DFT results

r2SCAN+rVV10 run on C₇H₉FN₂O₂ (No. 2) finished: nitrogen 2p occupation number per atom = 3.7, nitrogen 2p band centre (filled states only, valence band top at zero) = -4.90 eV, fluorine 2p occupation number per atom = 5.2, fluorine 2p band centre (filled states only, valence band top at zero) = -5.91 eV
r2SCAN meta-GGA run on YAgO₂ (No. 194) finished: silver 4d occupation number per atom = 9.7, silver 4d band centre (filled states only, valence band top at zero) = -2.49 eV, yttrium 4d occupation number per atom = 1.2, yttrium 4d band centre (filled states only, valence band top at zero) = -2.80 eV, oxygen 2p occupation number per atom = 5.0, oxygen 2p band centre (filled states only, valence band top at zero) = -2.40 eV